DFT results

Calculations on Ti substituting for Zr in Zr2V3Mn (R-3m) (1 in 8) with DFT-HSE06 yield a density of states within about 0.4 eV of the Fermi energy of 0.783 states/eV per atom. With r2SCAN+SOC, we obtain for neutral antisite Cu on the Ag sublattice in Cu5AgNi (I4mm) (35-atom cell, from the pure elements) (remark: doubtful: it includes the strain energy of another functional's geometry) a defect formation enthalpy ΔHf of -0.2 eV.